First-principles data

FeCo4Al3 (P4/mmm, no. 123) | DFT (r2SCAN) | net moment 0.7 μB/atom
Cu(IO3)(OH) (Pnma, no. 62) | r2SCAN+rVV10 | net moment 0.0 μB/atom
RbKNiBr4 (P21/m) | r2SCAN+U+rVV10 | net moment 0.0 μB/atom
CuRuO4 (Pnc2, no. 30) | DFT (r2SCAN) | net moment 0.0 μB/atom
Na2Cr2SnSe6 (C2/m) | DFT (r2SCAN) | net moment 0.0 μB/atom
Ti12NbSn3 (Pmmm, no. 47) | DFT (r2SCAN) | net moment 0.3 μB/atom
La3CoSi3 (C2/m, no. 12) | DFT (r2SCAN) | net moment 0.0 μB/atom
Ba2GdTaO6 (C2/m, no. 12) | DFT (r2SCAN) | net moment 0.7 μB/atom
KMgNiIO6 (P312) | DFT (r2SCAN) | net moment 0.2 μB/atom
YScGa (P-62m, no. 189) | DFT (r2SCAN) | net moment 0.4 μB/atom
Ba2GdMoO6 (C2/m, no. 12) | r2SCAN+U | net moment 0.0 μB/atom
NiNb2O6 (C2/m, no. 12) | r2SCAN+U | net moment 0.0 μB/atom
Y8C4Bi (C2/m, no. 12) | DFT (r2SCAN) | net moment 0.3 μB/atom
MnAu4Zn3 (P4/mmm, no. 123) | DFT (r2SCAN) | net moment 0.5 μB/atom
FeNiSi (Pnma, no. 62) | DFT (r2SCAN) | net moment 0.0 μB/atom
Nb6PtAl (Pm-3) | DFT (r2SCAN) | net moment 0.1 μB/atom
NbV4Ga (Cmmm, no. 65) | DFT (r2SCAN) | net moment 0.0 μB/atom
V2CoRhGe2 (Pm, no. 6) | DFT (r2SCAN) | net moment 0.0 μB/atom
Mg14NiMnO16 (Pmmm, no. 47) | r2SCAN+U | net moment 0.0 μB/atom
CdCoP2O7 (P1, no. 1) | r2SCAN+U | net moment 0.0 μB/atom
Cs12O3Cl5 (P-62m) | r2SCAN+rVV10 | net moment 0.0 μB/atom
Cu5O(PO4)3 (P21/m, no. 11) | DFT (r2SCAN) | net moment 0.0 μB/atom
CaVO(AsO4) (P21) | DFT (r2SCAN) | net moment 0.2 μB/atom
Ru3IrO8 (Immm, no. 71) | DFT (r2SCAN) | net moment 0.0 μB/atom
Ti5CrIr4 (P4/mmm) | DFT (r2SCAN) | net moment 0.0 μB/atom
Y5Te (Cm) | DFT (r2SCAN) | net moment 0.0 μB/atom
MgCrV(PO4)2F2 (P1, no. 1) | r2SCAN+U | net moment 0.3 μB/atom
C12H16N2NiO8 (P-1) | r2SCAN+rVV10 | net moment 0.1 μB/atom
NaNp2S3 (Immm, no. 71) | DFT (r2SCAN) | net moment 1.4 μB/atom
Sr2TiPt4Ge3 (P-4m2, no. 115) | DFT (r2SCAN) | net moment 0.0 μB/atom
Sc8PtIn3 (P63mc, no. 186) | DFT (r2SCAN) | net moment 0.0 μB/atom
Fr3Mn2Cl7 (I4/mmm, no. 139) | r2SCAN+U+rVV10 | net moment 0.0 μB/atom